First-principles data

gas-phase reaction Co(dmae)3 → Co(dmae)2 + dmae, dmae: 2-dimethylaminoethoxo by PBE0-D3(BJ) (remark: not checked against measurements; a ground state's spin is unsure) -> BDE_298 147.0 kJ/mol, molar reaction entropy Δ_rS_m at 298 K and 1 bar 201 J/(mol K)